First-principles data

[r2SCAN meta-GGA] Zr2BiSb2 [P4/mbm, No. 127]: electrons per atom (filled shells, Zr 4d) = 3.2, band centre from the Fermi level (filled shells, Zr 4d) = -2.21 eV, electrons per atom (filled shells, Bi 6s) = 1.7, band centre from the Fermi level (filled shells, Bi 6s) = -11.12 eV, electrons per atom (filled shells, Bi 6p) = 3.3, band centre from the Fermi level (filled shells, Bi 6p) = -2.62 eV
[r2SCAN meta-GGA] TbMg2 [P6_3/mmc, No. 194]: reflectance (450 nm) = 53 %, reflectance (550 nm) = 47 %, reflectance (633 nm) = 53 %, reflectance (650 nm) = 54 %